DFT results

Formula; Symmetry; System; Theory; Remark; Result
Mg3Cu6As4S12; R3; Ni substitutional on Cu; the study of a defect (r2SCAN, along one configuration coordinate); -; room-temperature width of the acceptor's emission band 0.18 eV
MgBeTe2; I-42d; Sb on Te's site; the study of a defect (r2SCAN+rVV10, along one configuration coordinate); -; "room-temperature width of the acceptor's emission band 0.32 eV; defect's Huang-Rhys factor 8.7"
CdTe; Pnnm; Sb substitutional on Te; the study of a defect (r2SCAN+rVV10, along one configuration coordinate); -; "room-temperature width of the acceptor's emission band 0.28 eV; defect's Huang-Rhys factor 18.1"
KAsS2; R-3; P substitutional on S; the study of a defect (r2SCAN+rVV10, along one configuration coordinate); -; "room-temperature width of the acceptor's emission band 0.35 eV; defect's Huang-Rhys factor 10.2"
GaZn2LiS4; Pmn2_1; P substitutional on S; the study of a defect (r2SCAN+rVV10, along one configuration coordinate); -; "room-temperature width of the acceptor's emission band 0.42 eV; defect's Huang-Rhys factor 16.2"
BeZn2S3; Cmc2_1; P substitutional on S; the study of a defect (r2SCAN, along one configuration coordinate); -; "room-temperature width of the acceptor's emission band 0.39 eV; defect's Huang-Rhys factor 10.2"
CuLuI4; Pc; Te substitutional on I; the study of a defect (r2SCAN+rVV10, along one configuration coordinate); relaxed again to a b axis 10% shorter than its try's; "room-temperature width of the acceptor's emission band 0.31 eV; defect's Huang-Rhys factor 24.4"
Al3SbI6; Cm; Be substitutional on Al; the study of a defect (r2SCAN+rVV10, along one configuration coordinate); -; "room-temperature width of the acceptor's emission band 0.39 eV; defect's Huang-Rhys factor 22.8"
MgCu3Ba6Li7Ge4Si2S24; P1; P substitutional on S; r2SCAN; -; room-temperature width of the acceptor's emission band 0.33 eV
TiBeCuKSe3S; Ama2; P substitutional on S; the study of a defect (r2SCAN, along one configuration coordinate); -; "room-temperature width of the acceptor's emission band 0.30 eV; defect's Huang-Rhys factor 8.0"
OsTiO3; R-3; N substitutional on O; the study of a defect (r2SCAN+rVV10, along one configuration coordinate); -; "room-temperature width of the acceptor's emission band 0.30 eV; defect's Huang-Rhys factor 4.9"
FeSi15H14; P1; Mn substitutional on Fe; the study of a defect (r2SCAN+rVV10, along one configuration coordinate); relaxed again to a c axis 6% shorter than its try's; "room-temperature width of the acceptor's emission band 0.48 eV; defect's Huang-Rhys factor 10.5"